r2SCAN+rVV10 run on Si(111) terminated with one H per outermost Si atom, etch step (*Si)3SiH + MeOH(g) → (*Si)3Si(OCH3) + H2(g) (MeOH replacing H), lateral cell area of 1.15 nm² (remark: not checked against measurements) finished: energy of adsorption before the reaction step (negative if bound) = -0.19 eV, reaction energy from the separated reactants to the separated products = -0.70 eV, final-state energy before desorption, relative to the separated reactants = -0.74 eV, E_des of the gaseous product = 0.04 eV
ωB97M-V//r2SCAN+rVV10 run on amorphous SiO2 with 4.1 OH per nm², etch step (*O)3Si(OH) + HF(g) → (*O)2SiF(OH) + *OH (HF breaking the Si-O back bond), at a site where one Si atom starts bonded to O at 1.59, O at 1.61, O at 1.64, O at 1.65 Å, 1.45 nm² cell (remark: not checked against measurements; one patch of a glass that a learned potential made; one site of one small amorphous model; the surface is metastable, as it has a lower form) finished: energy of adsorption before the reaction step (negative if bound) = -0.62 eV, energy change from the separated reactants to the product = -0.15 eV, energy change of reaction from isolated reactants to product, best site found = -1.39 eV